| Compound | Symmetry | Theory | Result |
|---|---|---|---|
| monoclinic Sr-Rh-Sn compound Sr₂Rh₂Sn₃ | C2/m | r²SCAN | ħω_p 3.48 eV; vF,rms 4.93 ×10⁵ m/s; resistivity–mean free path product (ρλ) 22.7 ×10⁻¹⁶ Ω m²; lowest Drude plasma frequency 3.10 eV; largest principal value of ωp 4.03 eV; resistivity × MFP along the best axis 17.7 ×10⁻¹⁶ Ω m² |
| Y3Pd5 | P-62m | r²SCAN | ħω_p 3.11 eV; vF,rms 3.92 ×10⁵ m/s; resistivity–mean free path product (ρλ) 22.4 ×10⁻¹⁶ Ω m²; lowest Drude plasma frequency 2.89 eV; largest principal value of ωp 3.53 eV; resistivity × MFP along the best axis 18.6 ×10⁻¹⁶ Ω m² |
| orthorhombic Ag-Au-Zn compound Ag₂AuZn₃ | Fmmm | r²SCAN | ħω_p 7.03 eV; vF,rms 11.8 ×10⁵ m/s; resistivity–mean free path product (ρλ) 12.2 ×10⁻¹⁶ Ω m²; lowest Drude plasma frequency 6.60 eV; largest principal value of ωp 7.33 eV; resistivity × MFP along the best axis 11.6 ×10⁻¹⁶ Ω m² |
| orthorhombic strontium copper silicide (SrCu₄Si₂) | Cmmm | r²SCAN | ħω_p 6.09 eV; vF,rms 7.95 ×10⁵ m/s; resistivity–mean free path product (ρλ) 11.0 ×10⁻¹⁶ Ω m²; lowest Drude plasma frequency 5.73 eV; largest principal value of ωp 6.48 eV; resistivity × MFP along the best axis 10.5 ×10⁻¹⁶ Ω m² |
| Sc2IrSi2 | C2/m | r²SCAN | ħω_p 2.64 eV; vF,rms 2.97 ×10⁵ m/s; resistivity–mean free path product (ρλ) 22.3 ×10⁻¹⁶ Ω m²; lowest Drude plasma frequency 2.16 eV; largest principal value of ωp 2.89 eV; resistivity × MFP along the best axis 18.8 ×10⁻¹⁶ Ω m² |
| BaCu2As2 | P4/nmm | r²SCAN | ħω_p 4.31 eV; vF,rms 6.47 ×10⁵ m/s; resistivity–mean free path product (ρλ) 18.1 ×10⁻¹⁶ Ω m²; lowest Drude plasma frequency 1.90 eV; largest principal value of ωp 5.10 eV; resistivity × MFP along the best axis 13.1 ×10⁻¹⁶ Ω m² |
| monoclinic Mn-Pt-Ga compound Mn₂Pt₃Ga | C2/m | r²SCAN | ħω_p 4.73 eV; vF,rms 7.19 ×10⁵ m/s; resistivity–mean free path product (ρλ) 16.7 ×10⁻¹⁶ Ω m²; lowest Drude plasma frequency 3.49 eV; largest principal value of ωp 6.42 eV; resistivity × MFP along the best axis 9.33 ×10⁻¹⁶ Ω m² |
| tetragonal Rh-Ir-Al compound RhIr₂Al₃ | P4/mmm | r²SCAN | ħω_p 4.05 eV; vF,rms 6.29 ×10⁵ m/s; resistivity–mean free path product (ρλ) 22.6 ×10⁻¹⁶ Ω m²; lowest Drude plasma frequency 3.97 eV; largest principal value of ωp 4.20 eV; resistivity × MFP along the best axis 21.7 ×10⁻¹⁶ Ω m² |
| Rb4RhSbBr12 | P4/mmm | r2SCAN+rVV10 | ħω_p 0.65 eV; vF,rms 1.65 ×10⁵ m/s; resistivity–mean free path product (ρλ) 210 ×10⁻¹⁶ Ω m²; lowest Drude plasma frequency 0.50 eV; largest principal value of ωp 0.72 eV; resistivity × MFP along the best axis 168 ×10⁻¹⁶ Ω m² |
| orthorhombic lanthanum copper germanide (La₃Cu₄Ge₄) | Immm | r²SCAN | ħω_p 2.76 eV; vF,rms 4.57 ×10⁵ m/s; resistivity–mean free path product (ρλ) 31.3 ×10⁻¹⁶ Ω m²; lowest Drude plasma frequency 2.37 eV; largest principal value of ωp 3.40 eV; resistivity × MFP along the best axis 21.3 ×10⁻¹⁶ Ω m² |
| Mg2RhPd9 | P4/mmm | r²SCAN | ħω_p 3.34 eV; vF,rms 2.46 ×10⁵ m/s; resistivity–mean free path product (ρλ) 13.5 ×10⁻¹⁶ Ω m²; lowest Drude plasma frequency 2.00 eV; largest principal value of ωp 3.84 eV; resistivity × MFP along the best axis 10.7 ×10⁻¹⁶ Ω m² |
| tetragonal Ir-Pt-Cu compound IrPt₄Cu₃ | I4/mmm | r²SCAN | ħω_p 4.63 eV; vF,rms 4.78 ×10⁵ m/s; resistivity–mean free path product (ρλ) 12.3 ×10⁻¹⁶ Ω m²; lowest Drude plasma frequency 3.35 eV; largest principal value of ωp 5.15 eV; resistivity × MFP along the best axis 10.2 ×10⁻¹⁶ Ω m² |
| monoclinic palladium bismuth arsenide (Pd₄BiAs) | P2₁/m | r²SCAN | ħω_p 3.64 eV; vF,rms 4.37 ×10⁵ m/s; resistivity–mean free path product (ρλ) 17.7 ×10⁻¹⁶ Ω m²; lowest Drude plasma frequency 3.45 eV; largest principal value of ωp 3.90 eV; resistivity × MFP along the best axis 15.8 ×10⁻¹⁶ Ω m² |
| monoclinic La-Y-Ir compound La₂Y₃Ir₂ | C2/m | r²SCAN | ħω_p 2.54 eV; vF,rms 2.69 ×10⁵ m/s; resistivity–mean free path product (ρλ) 22.2 ×10⁻¹⁶ Ω m²; lowest Drude plasma frequency 2.48 eV; largest principal value of ωp 2.61 eV; resistivity × MFP along the best axis 20.8 ×10⁻¹⁶ Ω m² |
| La3Ni2Al7 | R-3m | r²SCAN | ħω_p 3.76 eV; vF,rms 4.64 ×10⁵ m/s; resistivity–mean free path product (ρλ) 16.9 ×10⁻¹⁶ Ω m²; lowest Drude plasma frequency 3.59 eV; largest principal value of ωp 3.85 eV; resistivity × MFP along the best axis 15.7 ×10⁻¹⁶ Ω m² |
| orthorhombic PdSn | - | r²SCAN | ħω_p 5.15 eV; vF,rms 9.02 ×10⁵ m/s; resistivity–mean free path product (ρλ) 17.4 ×10⁻¹⁶ Ω m²; lowest Drude plasma frequency 4.64 eV; largest principal value of ωp 5.54 eV; resistivity × MFP along the best axis 15.6 ×10⁻¹⁶ Ω m² |
| trigonal lanthanum aluminum germanide (LaAl₂Ge₂) | P3̄m1 | r²SCAN | ħω_p 4.43 eV; vF,rms 6.99 ×10⁵ m/s; resistivity–mean free path product (ρλ) 18.4 ×10⁻¹⁶ Ω m²; lowest Drude plasma frequency 1.92 eV; largest principal value of ωp 5.25 eV; resistivity × MFP along the best axis 13.4 ×10⁻¹⁶ Ω m² |
| tetragonal Sr-Au-Al compound SrAu₂Al₂ | I4/mmm | r²SCAN | ħω_p 5.76 eV; vF,rms 7.48 ×10⁵ m/s; resistivity–mean free path product (ρλ) 12.0 ×10⁻¹⁶ Ω m²; lowest Drude plasma frequency 4.40 eV; largest principal value of ωp 6.33 eV; resistivity × MFP along the best axis 9.96 ×10⁻¹⁶ Ω m² |
| orthorhombic Sc-Ru-Pt compound Sc₈Ru₂Pt | Imm2 | r²SCAN | ħω_p 1.70 eV; vF,rms 1.46 ×10⁵ m/s; resistivity–mean free path product (ρλ) 27.5 ×10⁻¹⁶ Ω m²; lowest Drude plasma frequency 1.12 eV; largest principal value of ωp 2.39 eV; resistivity × MFP along the best axis 14.3 ×10⁻¹⁶ Ω m² |
| orthorhombic ordered In₀.₁₈₇₅Ga₀.₈₁₂₅ | Pmm2 | r²SCAN | ħω_p 7.39 eV; vF,rms 10.5 ×10⁵ m/s; resistivity–mean free path product (ρλ) 10.1 ×10⁻¹⁶ Ω m²; lowest Drude plasma frequency 6.87 eV; largest principal value of ωp 7.92 eV; resistivity × MFP along the best axis 8.81 ×10⁻¹⁶ Ω m² |
| orthorhombic vanadium tungsten germanide (V₂WGe₆) | C222 | r²SCAN | ħω_p 1.81 eV; vF,rms 2.84 ×10⁵ m/s; resistivity–mean free path product (ρλ) 48.7 ×10⁻¹⁶ Ω m²; lowest Drude plasma frequency 1.70 eV; largest principal value of ωp 1.91 eV; resistivity × MFP along the best axis 40.8 ×10⁻¹⁶ Ω m² |
| cubic Hf-Co-Ru-Ga compound HfCoRuGa | F4̄3m | r²SCAN | ħω_p 1.31 eV; vF,rms 3.34 ×10⁵ m/s; resistivity–mean free path product (ρλ) 109 ×10⁻¹⁶ Ω m² |
| MgZn2-type ScTc₂ | - | r²SCAN | ħω_p 4.35 eV; vF,rms 3.36 ×10⁵ m/s; resistivity–mean free path product (ρλ) 9.91 ×10⁻¹⁶ Ω m²; lowest Drude plasma frequency 4.34 eV; largest principal value of ωp 4.38 eV; resistivity × MFP along the best axis 9.24 ×10⁻¹⁶ Ω m² |
| ScSi2 | I41/amd | r²SCAN | ħω_p 4.81 eV; vF,rms 6.03 ×10⁵ m/s; resistivity–mean free path product (ρλ) 14.1 ×10⁻¹⁶ Ω m²; lowest Drude plasma frequency 2.58 eV; largest principal value of ωp 5.59 eV; resistivity × MFP along the best axis 10.6 ×10⁻¹⁶ Ω m² |
| orthorhombic Ca-Pd-In compound Ca₃Pd₅In₆ | Pmmn | r²SCAN | ħω_p 4.05 eV; vF,rms 5.12 ×10⁵ m/s; resistivity–mean free path product (ρλ) 16.8 ×10⁻¹⁶ Ω m²; lowest Drude plasma frequency 2.90 eV; largest principal value of ωp 5.10 eV; resistivity × MFP along the best axis 11.0 ×10⁻¹⁶ Ω m² |
| tetragonal strontium iridium gallium silicide (SrIr₂GaSi) | P4/nmm | r²SCAN | ħω_p 4.03 eV; vF,rms 5.78 ×10⁵ m/s; resistivity–mean free path product (ρλ) 18.1 ×10⁻¹⁶ Ω m²; lowest Drude plasma frequency 3.74 eV; largest principal value of ωp 4.17 eV; resistivity × MFP along the best axis 16.1 ×10⁻¹⁶ Ω m² |
| orthorhombic Sc-Mg-Pd-Zn compound ScMg₂Pd₂Zn | Pmc2₁ | r²SCAN | ħω_p 4.55 eV; vF,rms 5.23 ×10⁵ m/s; resistivity–mean free path product (ρλ) 13.7 ×10⁻¹⁶ Ω m²; lowest Drude plasma frequency 4.21 eV; largest principal value of ωp 5.11 eV; resistivity × MFP along the best axis 10.0 ×10⁻¹⁶ Ω m² |
| tetragonal Ce-Pa compound CePa₈ | I4/mmm | r²SCAN | ħω_p 7.00 eV; vF,rms 5.31 ×10⁵ m/s; resistivity–mean free path product (ρλ) 5.58 ×10⁻¹⁶ Ω m²; lowest Drude plasma frequency 6.98 eV; largest principal value of ωp 7.00 eV; resistivity × MFP along the best axis 5.55 ×10⁻¹⁶ Ω m² |
| Cu2AuSi | Pmm2 | r²SCAN | ħω_p 7.27 eV; vF,rms 9.94 ×10⁵ m/s; resistivity–mean free path product (ρλ) 9.52 ×10⁻¹⁶ Ω m²; lowest Drude plasma frequency 7.07 eV; largest principal value of ωp 7.62 eV; resistivity × MFP along the best axis 8.94 ×10⁻¹⁶ Ω m² |
| MnUSe4 | P2/m | r2SCAN+rVV10 | ħω_p 1.62 eV; vF,rms 3.04 ×10⁵ m/s; resistivity–mean free path product (ρλ) 61.1 ×10⁻¹⁶ Ω m²; lowest Drude plasma frequency 0.85 eV; largest principal value of ωp 1.89 eV; resistivity × MFP along the best axis 45.6 ×10⁻¹⁶ Ω m² |
| tetragonal calcium cobalt ruthenium arsenide (CaCoRuAs₂) | I4̄m2 | r²SCAN | ħω_p 3.78 eV; vF,rms 4.86 ×10⁵ m/s; resistivity–mean free path product (ρλ) 17.4 ×10⁻¹⁶ Ω m²; lowest Drude plasma frequency 3.74 eV; largest principal value of ωp 3.80 eV; resistivity × MFP along the best axis 17.1 ×10⁻¹⁶ Ω m² |
| ScAgIn | P-62m | r²SCAN | ħω_p 2.86 eV; vF,rms 4.15 ×10⁵ m/s; resistivity–mean free path product (ρλ) 26.7 ×10⁻¹⁶ Ω m²; lowest Drude plasma frequency 1.54 eV; largest principal value of ωp 4.45 eV; resistivity × MFP along the best axis 11.9 ×10⁻¹⁶ Ω m² |